Simulation summary

CsRb2Sn2F7 (C2/m) was studied in DFT (r2SCAN), where its mean Bader charge (Cs) equals 0.92 e, its mean Bader charge (Rb) equals 0.90 e, its mean Bader charge (Sn) equals 1.56 e and its mean Bader charge (F) equals -0.83 e.
Within DFT (r2SCAN), Sr2YIrO6 (Fm-3m) is found to have a mean Bader charge (Sr) of 1.65 e, a mean Bader charge (Y) of 2.17 e, a mean Bader charge (Ir) of 2.10 e and a mean Bader charge (O) of -1.26 e.
HfRuZn4 (F-43m) was studied in DFT (r2SCAN), where its mean Bader charge (Hf) equals 1.61 e, its mean Bader charge (Ru) equals -0.86 e and its mean Bader charge (Zn) equals -0.19 e.
Within DFT (r2SCAN), KY3F10-type KYb3F10 is found to have a mean Bader charge (K) of 0.92 e, a mean Bader charge (Yb) of 2.36 e and a mean Bader charge (F) of -0.80 e.
Within DFT (r2SCAN), Ba3Zn10In (Immm) is found to have a mean Bader charge (Ba) of 1.15 e, a mean Bader charge (Zn) of -0.31 e and a mean Bader charge (In) of -0.37 e.
YMgZnAl (F-43m) was studied in DFT (r2SCAN), where its mean Bader charge (Y) equals 1.34 e, its mean Bader charge (Mg) equals 1.53 e, its mean Bader charge (Zn) equals -1.24 e and its mean Bader charge (Al) equals -1.64 e.
Hg2Ge2AsP3 (C2) was studied in DFT (r2SCAN), where its mean Bader charge (Hg) equals 0.21 e, its mean Bader charge (Ge) equals 0.71 e, its mean Bader charge (As) equals -0.35 e and its mean Bader charge (P) equals -0.50 e.
Sc3Cu2In (P4/mmm) was studied in DFT (r2SCAN), where its mean Bader charge (Sc) equals 1.45 e, its mean Bader charge (Cu) equals -1.55 e and its mean Bader charge (In) equals -1.25 e.